Computed values

Compound, Space group, Theory, ρ(300 K) [μΩ·cm]
Pt2CdGa, P4/mmm, PBEsol, 6.5
Mo2Nb, "Cmmm, No. 65", PBEsol, 4.4
WNbSi2, P4mm, r2SCAN, 25.2
MoZrN, "Pmn21, No. 31", PBEsol, 32.2
OsB (osmium monoboride), "Immm, No. 71", PBEsol, 9.1
Cu5La, "F-43m, No. 216", r2SCAN, 29.7
WNbB2, "Amm2, No. 38", r2SCAN, 13.4
MoTiP2, "P-3m1, No. 164", PBEsol, 29.7